Calculated properties

At the DFT-r2SCAN level, CuAl2PSe2 (space group F222) shows a V/N of 21.2 Å3/atom.
According to optPBE-vdW, Zr8Fe3Pt (space group C222) (remark: doubtful: it includes the strain energy of another functional's geometry) has an E_form of -0.31 eV atom⁻¹.
According to HISS, the (001) surface of Zr3Au2Zn4 (space group C2/m) (14.0 Å film) has a work function φ of 4.26 eV.
At the DFT (LDA) level, a (110)-oriented VNi5 surface (space group C2/m) (12.5 Å thick layer) shows a theoretical bandgap energy of 0.00 eV.